{"compound": "one H atom on free-standing graphene with a divacancy rebuilt as three pentagons and three heptagons", "method": "r²SCAN+rVV10", "remark": "bonds of the sheet break open", "ZPE correction to Ea for passing through the sheet, from the adsorbed configuration [eV]": -0.06}
{"compound": "one Se atom on suspended 1H-MoS2 monolayer with a closest-spaced top–bottom pair of S vacancies", "method": "r²SCAN+rVV10", "remark": "bonds of the sheet break open; only between two bound sites, not for getting free; assumes that the spin changes freely", "ZPE correction to Ea for passing through the sheet, from the adsorbed configuration [eV]": 0.00}